diamond cubic Si, substitutional Ni (Ni_Si), net spin moment: 0 μB for charge 0, 1 μB for charge -1
functional: DD-r2SCAN
remark: the spin is unsure
(0/-1) CTL above the VBM: 0.60 eV
(0/-1) CTL below the CBM: 0.55 eV
experiment: Si (Fd-3m): defect level above the valence band = 0.22 eV (for Ni, acceptor, defect configuration uncertain, Hall effect or DLTS), defect level below the conduction band = 0.43 eV (for Ni, acceptor)

rutile MgF2 in P42/mnm, H on F's site
functional: G0W0 from r2SCAN + r2SCAN relaxation energies
remark: the host's gap may be too narrow; not converged with the cell's size; not checked against measurements
(+2/0) CTL above the VBM: 5.88 eV

ZnInGaO4 in No. 160, As on the O site (As_O), at the 3a Wyckoff position with 1 Ga + 3 Zn neighbours, average distance 1.98 Å
functional: r2SCAN with HSE06 band edges
remark: the host's gap may be too narrow; this method missed its lab check
(0/-1) CTL above the VBM: 2.63 eV
(0/-1) CTL below the CBM: 0.40 eV

Mo-substitutional Si in freestanding ML 2H-MoSe2
functional: HSE06
remark: such values missed their lab check
(0/-1) CTL above the VBM: 1.11 eV
(0/-1) CTL below the CBM: 0.86 eV
(0/-1) charge transition level relative to the vacuum level: -4.61 eV

vacancy of Pd in free-standing monolayer PdSe2 (pentagonal)
functional: HSE06
remark: such values missed their lab check
(-1/-2) CTL above the VBM: 2.44 eV
(-1/-2) CTL below the CBM: -0.23 eV
(-1/-2) charge transition level relative to the vacuum level: -3.54 eV

4H-SiC, Ti at an interstitial site (Ti_i)
functional: r2SCAN with HSE06 band edges
remark: a lower state may be missing; less sure for a partly filled d or f shell; an unsure finite-size correction; the host's gap may be too narrow
(+4/+3) CTL above the VBM: 0.45 eV
(+4/+3) CTL below the CBM: 2.69 eV
(+3/+2) CTL above the VBM: 0.85 eV
(+3/+2) CTL below the CBM: 2.29 eV

free-standing 1T-SnS2 monolayer with Ge at the S site
functional: HSE06
remark: the same atoms are lower as another defect; one charge is never the lowest in HSE06 (negative U); such values missed their lab check
(+2/+1) CTL above the VBM: 1.21 eV
(+2/+1) CTL below the CBM: 1.32 eV
(+2/+1) charge transition level relative to the vacuum level: -6.24 eV
(+1/0) CTL above the VBM: 0.97 eV
(+1/0) CTL below the CBM: 1.55 eV
(+1/0) charge transition level relative to the vacuum level: -6.47 eV

alpha-Ga2O3, La on the Ga site (La_Ga)
functional: DD-RSH-CAM
remark: less sure for a partly filled d or f shell; the host's gap may be too wide
(+3/+1) CTL above the VBM: 1.32 eV
(+3/+1) CTL below the CBM: 4.59 eV
(+1/0) CTL above the VBM: 1.63 eV
(+1/0) CTL below the CBM: 4.27 eV

substitutional W at the Se site in a freestanding 2H-WSe2 monolayer under a tensile biaxial strain of 4%
functional: r2SCAN+rVV10 with spin–orbit coupling
remark: such values missed their lab check
(0/-1) CTL above the VBM: 1.05 eV
(0/-1) CTL below the CBM: -0.09 eV
(0/-1) charge transition level relative to the vacuum level: -4.21 eV

tetragonal PbTiO3 in P4mm, interstitial As
functional: HSE06
remark: a lower state may be missing; the host's gap is unsure; this method missed its lab check
(+3/-1) CTL above the VBM: 2.22 eV
(+3/-1) CTL below the CBM: 0.92 eV

AlAs, Br atom occupying an As lattice site
functional: r2SCAN with HSE06 band edges
(+2/+1) CTL above the VBM: 1.58 eV
(+2/+1) CTL below the CBM: 0.51 eV
(+1/0) CTL above the VBM: 1.85 eV
(+1/0) CTL below the CBM: 0.23 eV

an adatom of Ni on free-standing monolayer 2H-WS2
functional: HSE06
remark: such values missed their lab check
(+1/0) CTL above the VBM: 0.83 eV
(+1/0) CTL below the CBM: 1.53 eV
(+1/0) charge transition level relative to the vacuum level: -5.28 eV